DFT results

compound & system & method & remark & result \\
\hline
Si(100)-(2×1), with one Cl on each dimer atom & one impact of a neutral 25 eV Ar atom, incident along the normal, on a line that passes 1.91 Å from Si 1.2 Å below the top and 0.14 Å from Si 2.5 Å below the top, slab at 0 K, depths below the host's highest atom, negative above it & r2SCAN molecular dynamics & one trajectory, not a mean & distance from the impinging particle to its closest neighbor after 1.2 fs of simulation time 3.69 Å; distance from the impinging particle to its closest neighbor after 7.1 fs of simulation time 3.26 Å; distance from the impinging particle to its closest neighbor after 13 fs of simulation time 2.91 Å; distance from the impinging particle to its closest neighbor after 19 fs of simulation time 2.69 Å; distance from the impinging particle to its closest neighbor after 25.1 fs of simulation time 2.64 Å; distance from the impinging particle to its closest neighbor after 31.2 fs of simulation time 2.76 Å \\
bare (111) face of Pt & one impact of a neutral 6.8 eV Xe atom, incidence angle 45° from the surface normal, impact parameters 0.44 and 1.89 Å to two top-layer Pt atoms, slab at 0 K, depth measured from the topmost host atom, positive inward & r2SCAN molecular dynamics & one trajectory, not a mean & distance from the impinging particle to its closest neighbor after 1.3 fs of simulation time 4.44 Å; distance from the impinging particle to its closest neighbor after 24 fs of simulation time 3.82 Å; distance from the impinging particle to its closest neighbor after 44.4 fs of simulation time 3.30 Å; distance from the impinging particle to its closest neighbor after 64.8 fs of simulation time 2.83 Å; distance from the impinging particle to its closest neighbor after 85.8 fs of simulation time 2.48 Å; distance from the impinging particle to its closest neighbor after 108.8 fs of simulation time 2.40 Å \\
bare (100) face of W & one impact of a neutral 8 eV He atom, incident along the normal, on a line that passes 0.35 Å from W 1.5 Å below the top and 1.87 Å from W 3.1 Å below the top, slab at 0 K, depths below the host's highest atom, negative above it & r2SCAN molecular dynamics & one trajectory, not a mean & distance from the impinging particle to its closest neighbor after 22.7 fs of simulation time 1.52 Å; distance from the impinging particle to its closest neighbor after 28.2 fs of simulation time 1.43 Å; distance from the impinging particle to its closest neighbor after 32.8 fs of simulation time 1.88 Å; distance from the impinging particle to its closest neighbor after 36.6 fs of simulation time 2.44 Å; distance from the impinging particle to its closest neighbor after 43.8 fs of simulation time 3.32 Å; distance from the impinging particle to its closest neighbor after 47.3 fs of simulation time 3.78 Å \\
clean m-HfO$_{2}$(-111) & one impact of a neutral 25 eV H atom, projectile launched perpendicular to the surface, aimed to miss oxygen 1.2 Å deep by 0.80 Å and hafnium 1.2 Å deep by 1.59 Å, 0 K substrate, depths taken from the highest host atom, negative above it & r2SCAN molecular dynamics & one trajectory, not a mean & distance from the impinging particle to its closest neighbor after 5.7 fs of simulation time 0.99 Å; distance from the impinging particle to its closest neighbor after 6.7 fs of simulation time 1.45 Å; distance from the impinging particle to its closest neighbor after 13.3 fs of simulation time 1.46 Å; distance from the impinging particle to its closest neighbor after 16 fs of simulation time 0.67 Å; distance from the impinging particle to its closest neighbor after 19.3 fs of simulation time 1.74 Å; distance from the impinging particle to its closest neighbor after 25 fs of simulation time 1.35 Å \\